First-principles data

Formula	Space group	Case	Method	Result
ZrNi2Si2	I4/mmm	-	DFT-LDA	calculated energy gap 0.0 eV
HfFe4Zr	F-43m	in the unit cell of HfFe4Pd	HSE	total magnetic moment per atom 1.3 μB/atom